Computed values

We ran PBEsol on r2SCAN geometries on Cu in an interstitial site at the coherent twin boundary with (111) twin plane in boron nitride [F-43m, cubic] (rotational twin, charge state +1) (remark: not checked against measurements) and found that its minimum segregation energy over sites in the planar fault, for the side of the polar fault on which the defect has the lower energy, negative if bound to the fault is -0.594 eV.